Calculated properties

the reaction Al(C2H5)(acac)* → Al(C2H5)* + acac* on Al/Ir-terminated IrAl(110), acac: acetylacetonate by optB88-vdW//rev-vdW-DF2 (remark: this method puts whole depositions too far uphill) => ΔE of reaction with adsorbates at infinite separation 0.97 eV
the reaction CHOH* → COH* + H* on Si-terminated C54-TiSi2(111) by RPBE//rev-vdW-DF2 (remark: not checked against measurements) => ΔE of reaction with adsorbates at infinite separation 0.22 eV
the reaction RuO(PhEt)* → RuO* + PhEt* on Ru(0001), PhEt: ethylbenzene by optB88-vdW//rev-vdW-DF2 (remark: this method puts whole depositions too far uphill) => ΔE of reaction with adsorbates at infinite separation -0.25 eV
NiSi(111), Ni/Si-terminated: cyclo[C(CH2CH3)(SiH2)CHCHCHCH]* → cyclo[C(CH2CH3)(SiH)CHCHCHCH]* + H* by RPBE//rev-vdW-DF2 (remark: not checked against measurements; the surface itself rearranges) => ΔE of reaction with adsorbates at infinite separation -0.93 eV
the reaction CH2NH2* → CHNH2* + H* on Si-terminated hexagonal MoSi2(10-11) by rev-vdW-DF2 (remark: not checked against measurements; the surface itself rearranges) => ΔE of reaction with adsorbates at infinite separation 0.13 eV
OSG (SiCOH) with a Si-CH2-Si to Si-O-Si ratio of 1:3 (Si32C16O48H32 cell), reaction Si-O + H2 → Si-H + H-O of one molecule with one Si-O bond, minimum from a search over such bonds by PBE0-D3(BJ) on r²SCAN+rVV10 geometries (remark: the same calculation in r2SCAN+rVV10 missed its lab check on reaction energies; the glass is a bond-switching model) => energy of reaction from the separated gas molecule and glass, negative when energetically favored 0.73 eV
loss of one Cl atom from adsorbed SiHCl3 to the Mo(321) surface, leaving SiHCl2* and Cl* by optB88-vdW//rev-vdW-DF2 (remark: not checked against measurements) => ΔE of reaction with adsorbates at infinite separation -3.41 eV
the reaction W((CH3)3CN)(N(CH3)2)2* → W(N(CH3)2)2* + (CH3)3CN* on W(110) by rev-vdW-DF2 (remark: this method puts whole depositions too far uphill) => ΔE of reaction with adsorbates at infinite separation -1.22 eV
α-cristobalite SiO2(101) with 4.9 single silanols per nm², reaction O-Hf(NEtMe)3* → O-Hf(NEtMe)(NMeCHMe)* + HNEtMe (hydrogen transfer between ligands; following O-H* + Hf(NEtMe)4 → O-Hf(NEtMe)3* + HNEtMe; the grafted Hf is bonded to one O and one OH of the surface), 1.63 nm² cell by HSE06-D3(BJ)//r²SCAN+rVV10 (remark: not checked against measurements) => E_rxn to the isolated products, best site sampled 2.28 eV
SiH2OC(CH3)(CHC(CH3)(O))* → acac* + SiH2* on Co(0001), acac: acetylacetonate by optB88-vdW//rev-vdW-DF2 (remark: not checked against measurements) => ΔE of reaction with adsorbates at infinite separation 0.23 eV
the reaction CH2NH* → CH2N* + H* on Cu(111) by optB88-vdW//rev-vdW-DF2 (remark: not checked against measurements) => ΔE of reaction with adsorbates at infinite separation 0.26 eV
Si(100)-(2×1):H with one H per dimer atom, reaction Si-H* + SnCl4 → Si-SnCl3* + HCl, 1.18 nm² supercell by optB88-vdW//r²SCAN+rVV10 (remark: not checked against measurements) => reaction energy between isolated reactants and isolated products -0.46 eV
reaction Rh(cyclo[CH2CHCHCHCHCH])(EtCp)* → Rh(EtCp)* + cyclo[CH2CHCHCHCHCH]* on Rh(111) by RPBE//rev-vdW-DF2 (remark: this method puts whole depositions too far uphill) => ΔE of reaction with adsorbates at infinite separation -1.20 eV
clean Si(001)-2x1, reaction BH3(g) → BH2* + H* (dissociative adsorption; BH2 goes to the C atom and H to the Si atom) at the two atoms of one dimer (bare Si and bare C), 2.36 nm² surface cell by RPBE//r²SCAN+rVV10 (remark: not checked against measurements) => overall reaction energy, from the separated reactants to the product -2.06 eV
PH2_ad → PH_ad + H_ad on PtSi (011) (Si-terminated, axes b < a < c) by optB88-vdW//rev-vdW-DF2 (remark: not checked against measurements) => ΔE of reaction with adsorbates at infinite separation -0.18 eV
Cu2O(100) with 5.6 bridging OH/nm² (model of native copper oxide), reaction [C4H9S]* + MoCl5 → Cl* + [C4H9S]MoCl4 at a full inhibitor layer of butanethiol (bound by BuSH + OH* → C4H9S* + H2O; 5.6 per nm²), 1.43 nm² supercell by r²SCAN+rVV10 (remark: not checked against measurements; a surface atom is drawn up, over an unknown barrier; other bonds change too) => reaction energy before product desorption, relative to the separated reactants 0.43 eV, reaction energy between isolated reactants and isolated products 0.24 eV
the reaction Ta(NH2)Br* → Ta(HBr)(NH)* on N-terminated ε-TaN(10-11) by r²SCAN+rVV10//rev-vdW-DF2 (remark: this method puts whole depositions too far uphill) => ΔE of reaction with adsorbates at infinite separation 2.30 eV
reaction Al(C2H5)(acac)* → Al(acac)* + C2H5* on Al-terminated RuAl(100), acac: acetylacetonate by r²SCAN+rVV10//rev-vdW-DF2 (remark: this method puts whole depositions too far uphill) => ΔE of reaction with adsorbates at infinite separation 1.14 eV
H-covered Si0.5Ge0.5(100)-(2×1) in which both atoms of every dimer carry one H each, reaction Si-H* + SiH2Cl2 → Si-Cl* + SiH3Cl, 1.22 nm² supercell by ωB97M-V//r²SCAN+rVV10 (remark: not checked against measurements; one random arrangement of the alloy) => reaction energy before product desorption, relative to the separated reactants -0.31 eV, reaction energy between isolated reactants and isolated products 0.00 eV, gaseous product desorption energy 0.31 eV
dissociation of adsorbed cyclo[CCCH2CHCCHCH2CH] into cyclo[CCCH2CHCCCH2CH]* and H* on Ir(111) by r²SCAN+rVV10//rev-vdW-DF2 (remark: not checked against measurements) => ΔE of reaction with adsorbates at infinite separation -0.22 eV
a-Al2O3 (7.2 OH/nm²), reaction [C8H17S]* + MoO2Cl2 → Cl* + [C8H17S]MoO2Cl at a full inhibitor layer of 1-octanethiol (bound by OctSH + OH* → C8H17S* + H2O; 4.5 per nm²), 1.11 nm² supercell by rev-vdW-DF2//r²SCAN+rVV10 (remark: not checked against measurements; one patch of a glass that a learned potential made; the slab has a lower form) => reaction energy before product desorption, relative to the separated reactants -0.73 eV, reaction energy between isolated reactants and isolated products 0.24 eV
CH3CHCH2(ads) → CH2CHCH2(ads) + H(ads) on CoAl(110) with mixed Al/Co termination by r²SCAN+rVV10//rev-vdW-DF2 (remark: not checked against measurements; the slab's lower magnetic state isn't used) => ΔE of reaction with adsorbates at infinite separation -0.21 eV
clean (100)-oriented TiN surface, reaction Mo(NtBu)2(NMe2)2 → Mo(NtBu)2(NMe2)* + NMe2* (Mo(NtBu)2(NMe2)2 = bis(tert-butylimido)bis(dimethylamido)molybdenum) at a full inhibitor layer of ethanol (bound by EtOH → C2H5O* + ½ H2; 6.7 per nm²), less one molecule per cell,, 1.78 nm² supercell by r²SCAN+rVV10 (remark: not checked against measurements; a product has no bond to the surface, and might desorb) => reaction energy before product desorption, relative to the separated reactants 0.38 eV
AlN(0001) with 3/4 ML NH2 and 1/4 ML NH3 on the top-layer Al atoms, reaction N-H* + MoO2Cl2 → N-MoOCl2(OH)*, 1.00 nm² supercell by rev-vdW-DF2//r²SCAN+rVV10 (remark: not checked against measurements; other bonds change too; the polar slab has an unscreened field) => reaction energy before product desorption, relative to the separated reactants, with the surface annealed -0.82 eV
Br-terminated Ge(111), reaction H2(g) + Br* → H* + HBr(g) (exchange with a surface group; the two bonds swap partners) at a surface Ge atom, 1.25 nm² surface cell by HSE06-D3(BJ)//r²SCAN+rVV10 with a CCSD(T) cluster correction (remark: not checked against measurements) => energy of the separated products relative to the separated reactants 0.69 eV, E(adsorbed products) − E(separated reactants), before desorption 0.41 eV, ΔE_des of the gaseous product 0.28 eV
otherwise H-saturated Si(001)(2×1), reaction SiH2Cl2(g) → SiH2Cl* + Cl* (dissociative adsorption; SiH2Cl goes to the Si atom and Cl to the Sb atom) at the two atoms of one dimer (bare Si and bare Sb), 2.36 nm² surface cell by HSE06-D3(BJ)//r²SCAN+rVV10 with a ωB97M-V cluster correction (remark: not checked against measurements; other bonds change too; the surface rearranged as it relaxed) => overall reaction energy, from the separated reactants to the product -0.02 eV
CH2NH(a) → CH2(a) + NH(a), NiAl(110), Al/Ni termination by rev-vdW-DF2 (remark: not checked against measurements) => ΔE of reaction with adsorbates at infinite separation -0.06 eV
amorphous HfO2 with 6.7 OH per nm², reaction WCl5 → WCl4* + Cl*, 1.19 nm² cell by rev-vdW-DF2//r²SCAN+rVV10 (remark: not checked against measurements; one patch of a glass that a learned potential made; other bonds change too) => reaction energy before product desorption, relative to the separated reactants -3.05 eV
Al(CH3CH(CH2)CH3)2Br* → Al(CH3CH(CH2)CH3)Br* + CH3CH(CH2)CH3* on the Al-terminated γ-TiAl(110) surface by RPBE//rev-vdW-DF2 (remark: this method puts whole depositions too far uphill) => ΔE of reaction with adsorbates at infinite separation -0.40 eV
BPSG oxide with atomic ratios B/Si = 3/14 and P/Si = 2/14 (simulation cell Si28B6P4O75), reaction P-O + H2O → P-OH + H-O of one molecule with one P-O bond, averaged over 3 representative bonds by r²SCAN+rVV10 (remark: this method missed its lab check on reaction energies; the glass is a bond-switching model) => energy of reaction from the separated gas molecule and glass, negative when energetically favored -0.51 eV
Si36F8O68 model of FSG (SiOF) containing 7 atom % F, reaction Si-F + NH3 → Si-NH2 + HF of one molecule with one Si-F bond, minimum from a search over such bonds by PBE0-D3(BJ) on r²SCAN+rVV10 geometries (remark: the same calculation in r2SCAN+rVV10 missed its lab check on reaction energies; the glass is a bond-switching model) => net reaction energy (zero at infinitely separated molecule and glass, byproduct evolved as free gas, exothermic negative) 0.59 eV